DFT results

Within PBEsol, Ga5AlAs6 (space group Cm) is found to have an effective mass of electrons of 0.04 m_e.
Within r²SCAN, Al4NP3 (space group R3m) is found to have a lowest q = 0 optical phonon frequency ν_opt (minus sign if imaginary) of 89.25 1/cm.